PBEsol ΔSCF on r2SCAN+rVV10 geometries gives a surface Hf atom (bonded to 5 O, and to S of the adsorbate; 0.8 Å below the adsorbate-free surface's top heavy atom) beside intact adsorbed H2S on HfO₂(001) (monoclinic, clean surface) (coverage 0.95 × 10¹⁴ cm⁻²) (remark: its lab check passed, but had no case like this; the surface is metastable, as it has a lower form; at best metastable, as a reacted form is lower; less sure for a transition metal in a compound) a Hf 4f7/2 chemical shift referenced to the substrate's own Hf 4f7/2 line of 0.00 eV.